- Si, nearest-neighbor Al_Si–Ga_Si pair, ground-state configuration in each charge state: HSE06 Ω_rel at q = 0 10.9 Å3, rate of change of formation energy with (001) in-plane biaxial tensile strain at charge 0 -84 meV/%, strain sensitivity of the defect formation energy under [110] uniaxial tensile stress, signed minimum over orientations (q = 0) -81 meV/%, strain sensitivity of the defect formation energy under [110] uniaxial tensile stress, signed maximum over orientations (q = 0) 3 meV/%
- cristobalite-like GeSe2 [I-42d], W on Ge's site: HSE06 ZPL energy for electron capture by the +1 charge state 1.43 eV, structural relaxation energy after a defect of charge +1 captures an electron 0.14 eV, PL band maximum ħω_max for radiative capture of a CBM electron in charge state +1 1.30 eV, PL FWHM (300 K, electron capture, initial charge +1) 0.20 eV
- polar o-phase (Pca21) Hf₀.₅Zr₀.₅O₂ (110) film with 8 layers of metal ions and vacuum on both sides, spontaneous polarization along c, Hf/Zr/Hf/Zr plane sequence, top and bottom surfaces each with 4 H₂O added per 37 Å²: one-shot HSE06 on r²SCAN+rVV10 orbitals and geometries (remark: this method missed its lab check; some molecules are loosely bound and turn easily; sensitive to the arrangement of H; the k-mesh can miss a band edge) bulk-referenced ionization potential (average of the two surfaces) 7.54 eV
- amorphous 1:1:4 indium-gallium-zinc oxide, metal with a share of the trapped electrons at an O vacancy (charge 0): LAK on r²SCAN geometries (remark: such values missed their lab check; a learned potential made the glass) magnitude of the ⁶⁷Zn quadrupole coupling constant C_Q, averaged over 13 sites where the metal is Zn 22.2 MHz, smallest absolute ⁶⁷Zn quadrupole coupling constant C_Q among 13 sites occupied by Zn 5.3 MHz, highest absolute value of C_Q(⁶⁷Zn) across 13 Zn-occupied sites 40.0 MHz, standard deviation (1σ) of the magnitude of the ⁶⁷Zn quadrupolar coupling constant C_Q over 13 Zn sites 10.9 MHz
- interstitially incorporated Rb in amorphous InGaZnO₄, charge state +1, averaged over cells: DD-PBE0 on r²SCAN geometries (remark: not checked against measurements; a learned potential made the glass; a lower path may be missing) ΔE‡ for 10 Å migration from the lowest-energy site 3.69 eV
- rutile GeO2 [P42/mnm], interstitial H, charge +1, Cs symmetry, local vibrational mode: the highest of 4, mainly a stretch of O-H: r2SCAN (remark: rough, as the stretch pulls hard on its neighbours) harmonic frequency 3291 cm-1, ω_harm (defect H → D) 2397 cm-1, harmonic wavenumber after ¹⁶O → ¹⁸O isotopic substitution of one oxygen atom 0.99 Å from the defect's hydrogen 3281 cm-1
- elementary step SiH₂Cl₂* → SiHCl₂* + H* at the Co/Si-terminated (100) surface of CoSi: RPBE//rev-vdW-DF2 (remark: not checked against measurements) energy change of the surface reaction, each species adsorbed on its own 0.02 eV
- gas-phase reaction e + AsClBr → AsCl + Br⁺ + 2e: CCSD(T)//ωB97X-D3(BJ) (remark: not checked against measurements) thermodynamic threshold energy at 0 K 14.19 eV
- gaseous dichloro(methyl)aluminium (AlMeCl2), C atom (bonded to 3 H and Al), free molecule: r²SCAN on r²SCAN+rVV10 geometries C Bader charge (ground state) -0.69 e, final-state Bader charge of C, including the core-hole charge -1.39 e
- t-HfO₂ (112) slab in vacuum (P42/nmc, 8 cation layers), 1 O replaced with 1 NH per face per 36 Å² surface unit cell, indices based on a 3.6 × 3.6 × 5.2 Å unit cell: r²SCAN+rVV10 (remark: not checked against measurements; it may have no barrier to the lower form; sensitive to the arrangement of H; only metastable; the k-mesh can miss a band edge) mean IE of the two faces 5.75 eV, electron affinity E_vac − E_C (avg. of both sides) 2.17 eV, calculated electronic band gap (counting any surface states) 3.58 eV
- a-SiO₂ (4.1 OH/nm²), RuO4 adsorbed on a full inhibitor layer of butyltrihydroxysilane (bound by Si(nBu)(OH)3 + H* → SiC4H11O2* + H2O; 2.8 per nm²), 1.45 nm² surface unit cell: transition-state theory on optB88-vdW//r²SCAN+rVV10 (remark: not checked against measurements; one patch of a glass that a learned potential made; the slab has a lower form; with estimated vibrations) Arrhenius activation energy E_a,des for desorption of the intact molecule, T = 250 °C 0.39 eV, decadic logarithm of the molecular desorption rate constant in s⁻¹ at 150 °C 10.7, decadic logarithm of the molecular desorption rate constant in s⁻¹ at 250 °C 11.6, decadic logarithm of the molecular desorption rate constant in s⁻¹ at 350 °C 12.2
- single gas-phase pair of neutral C and Zr atoms, lowest electronic state found, relative to the separated-atom limit: scalar-relativistic ωB97M-V (remark: not checked against measurements) interaction energy at a separation of 0.4 Å 980.8 eV, interaction energy at a separation of 0.45 Å 709.8 eV, interaction energy at a separation of 0.5 Å 527.0 eV, interaction energy at a separation of 0.6 Å 306.7 eV, interaction energy at a separation of 0.7 Å 182.5 eV, interaction energy at a separation of 0.8 Å 107.3 eV